Calculated properties

Crystal & Space group & Case & Theory & Remark & Hafnium-177 hyperfine interaction tensor eigenvalue closest to zero [MHz] & Intermediate-magnitude principal value of the ¹⁷⁷Hf hyperfine tensor [MHz] & ¹⁷⁷Hf principal hyperfine coupling constant (largest in magnitude) [MHz] \\
\hline
monoclinic HfO$_2$ & P2$_1$/c & vanadium-on-Hf substitution, charge -2, spin 3/2, about C1 symmetry, nucleus: Hf with 7 O at 2.01 to 2.27 Å, 3.11 Å from the atom with the most spin & HSE06 & hardly checked against measurements for such a metal; the isotropic part lacks core polarization & 3.37 & 3.49 & 3.71 \\